compound & symmetry & functional & remark & E − E(Pc) [meV/atom] \\
\hline
ordered Hf$_{0.5}$Zr$_{0.5}$O$_2$ & P2$_1$/c & PW91 & doubtful: it includes the strain energy of another functional's geometry & 11.22 \\
LuTaO4 & P2/c & DFT (PBEsol) & doubtful: it includes the strain energy of another functional's geometry & -26.14 \\